Simulation summary

| Compound | Space group | Case | Theory | Remark | Principal value of A(⁶⁹Ga) closest to zero [MHz] | Middle principal value of A(⁶⁹Ga) by magnitude [MHz] | ⁶⁹Ga principal hyperfine coupling constant (largest in magnitude) [MHz] |
|---|---|---|---|---|---|---|---|
| β-Ga₂O₃ | C2/m | pair made of a sulfur dopant on an oxygen site and a zinc dopant on a gallium site, charge 0, spin 1/2, on the Ga site with 4 O at a mean 1.84 Å and the O site with 3 Ga at a mean 1.91 Å, about Cs symmetry, nucleus: Ga with 5 O at 1.94 to 2.12 Å and 1 S at 2.32 Å, 2.32 Å from the atom with the most spin, mean of 2 alike | HSE | this charge is never the stable one; the isotropic part lacks core polarization | -49.6 | -49.8 | -51.8 |
| wurtzite GaN | - | pair made of an iron dopant on a gallium site and the nitrogen self-interstitial, charge 0, spin 2, about Cs symmetry, nucleus: Ga with 4 N at 1.94 to 1.96 Å, 3.18 Å from the atom with the most spin | HSE | the isotropic part lacks core polarization | 2.80 | 2.98 | 5.23 |